First-principles data

formula, space group, method, NN Ce–Ir separation [Å], NN Ir–In separation [Å]
CeIrIn₂, Cmcm, DFT-r2SCAN, 2.82, 2.82